According to HSE06 + one-dimensional multiphonon theory, nitrogen at the oxygen position paired with tantalum at the hafnium position in monoclinic hafnium oxide (O site in a shell of 4 Hf, mean radius 2.20 Å, charge states +1 and 0 with net moments of 1 μB and 0 μB respectively, the +1 state being metastable) (remark: one charge is never the lowest (negative U); the host also self-traps holes; from an extrapolated curve; other routes probably dominate; such values missed their lab check badly, and real capture can be far faster) has a direct multiphonon capture cross-section at 300 K (hole capture at charge 0) of 5.8e-18 cm², a direct multiphonon capture cross-section at 150 K (hole capture at charge 0) of 9.1e-18 cm², a direct multiphonon capture cross-section at 450 K (hole capture at charge 0) of 4.2e-18 cm², a direct multiphonon capture coefficient at 300 K (hole capture at charge 0) of 3.8e-11 cm³/s and an activation energy of the capture cross-section near 300 K (hole capture at charge 0) of -0.02 eV.